First-principles data

[vdW-DF-cx] ordered In0.25Al0.75P0.5As0.5 [R3m]: calculated energy band gap = 1.27 eV
[HSE] Ti4FeNi, (110)-oriented slab, about 8 Å thick: calculated energy band gap = 0.00 eV
[HSE] ordered RbCl0.8I0.2 [I4/mmm], (110) surface plane, 10.1 Å film: calculated energy band gap = 5.08 eV
[r2SCAN+D3(BJ)-ATM] ordered Zr0.6Ti0.4N [I4/mmm], (001) surface plane, 11.1 Å film: calculated energy band gap = 0.00 eV
[HSE] ordered Sn0.2Ge0.8 [I4_1/a], (110) surface plane, 9.8 Å film, hydrogen-capped: calculated energy band gap = 1.72 eV
[DD-r2SCANH] Ca2Ti2S3O3 [Fmm2]: calculated energy band gap = 1.75 eV
[GGA-PBEsol] Li2TeO4 [P4_122]: calculated energy band gap = 2.45 eV
[LDA] Ti2Ni2Sn [P4_2/mnm], (100) surface plane, 10.1 Å film: calculated energy band gap = 0.00 eV
[HSE] Sr2CaAg3 [P-3m1], (10-10) surface plane, 9.3 Å film: calculated energy band gap = 0.00 eV
[LDA] LiInSi2O6 [C2/c], (001) surface plane, 10.1 Å film: calculated energy band gap = 1.61 eV
[HISS+SOC] In2GaAsSb2 [I-4m2]: calculated energy band gap = 0.22 eV
[r²SCAN] FrRhF6 [R-3], (11-20) surface plane, 8.0 Å film: calculated energy band gap = 0.33 eV